We ran DFT (PBE) on HfTiFe2H2 (Amm2, orthorhombic) (biaxially strained by -1.6% in the (001) plane) and found that its volume is 10.2 Å³/atom. When Ta2MoHg (Fm-3m, cubic) is calculated with r2SCAN+SOC (remark: doubtful), the density of states at the Fermi level is 0.162 states/eV per atom. When 4H-ZnS (P63mc) is calculated with HSE06@PBE, the calculated band gap is 3.47 eV. In the lab, it shows a band gap of 3.85 eV (4H). We ran DFT (PBEsol) on Cu4OS (P-43m) (-1% uniaxial strain along [111]) and found that its calculated smallest direct gap is 1.140 eV. When delta-GaSe (P63mc, hexagonal) is calculated with MACE-MPA-0+D3(BJ) (machine-learned potential), the energy of formation is -0.60 eV/atom. When GaSe (phase not stated) is measured, the formation enthalpy is -38 kcal/mol (298 K). When TaNb3As2P2 (Cm) (-0.8% uniaxial strain along [010]) is calculated with PET-OMat-S (machine-learned potential), the energy relative to the unstrained cell is 0.648 meV/atom and the uniaxial stress, positive in tension is -1.590 GPa. When ordered W0.5Mo0.5O3 (P4mm, tetragonal) (under uniaxial strain of +1.6% in the [100] direction, other dimensions fixed) is calculated with MACE-MPA-0 (machine-learned potential), the lowest optical phonon at the zone centre (negative if imaginary) is -158.0 cm⁻¹. We ran DFT (r2SCAN) on NaBaTiNbO6 (F-43m, cubic) and found that its energy of formation is -3.10 eV/atom. When Ba3Mn2WO9 (P63/mmc) is calculated with DFT (r2SCAN), the largest spin moment on one atom is 3.820 μB. When Sn3As2 (Pn-3m) (at 0.5 GPa) is calculated with PET-OMat-S (machine-learned potential), the volume is 31.1 Å³/atom. When 1T-TiSe2 ((0001) in-plane biaxial strain of -2.4%, no out-of-plane cell relaxation) is calculated with DFT-LDA (remark: without LO-TO splitting), the top optical phonon is 333 cm-1. We ran vdW-DF-cx on BaCaNb2O6 (Fm-3m, cubic) (at the lattice parameters of BaSrNb2O6) and found that its density of states within about 0.2 eV of the Fermi level is 0.256 states/eV per atom, its shear modulus (Hill average) is 87.68 GPa, its Young's modulus (Hill average) is 225.7 GPa, its elastic constant C11 is 350.4 GPa, its elastic constant C12 is 89.93 GPa and its elastic constant C44 is 66.94 GPa.